Calculated properties

Within r2SCAN meta-GGA, Au on Si's site next to Bi on Si's site in diamond cubic Si (Fd-3m) (net spin 3 μB at charge +1 and 2 μB at charge 0, in a metastable form at charge 0) (remark: the spin is unsure; a lower electronic state was found; such values missed their lab check) is found to have a PL FWHM (0 K, electron capture, initial charge +1) of 0.07 eV.